Simulation summary

ZnO, Pd-for-Zn substitution (Pd_Zn), charge -1, spin 1/2, about Cs symmetry, nucleus: Zn with 4 O at 1.95 to 1.98 Å, 2.96 Å from the atom with the most spin, mean of 2 alike by DD-PBE0 on HSE06 geometries (remark: the isotropic part lacks core polarization) => ⁶⁷Zn Fermi contact parameter a -6.03 MHz, axial hyperfine parameter b(⁶⁷Zn) (where A∥ = a + 2b) -0.61 MHz